DFT results

When K₃DyF₆ (P3̄m1) is calculated with hybrid DFT (HSE06) (remark: 4f levels left out), the calculated VBM–CBM gap is 8.2 eV.
When NbMnSi (Pnma) is calculated with PBEsol+DMFT at 600 K with a fixed double counting, the minimum of the magnetic-ion character at the VBM and at the CBM (DMFT, 0 if gapless or if the gap is set by a wide band) is 0.00 %.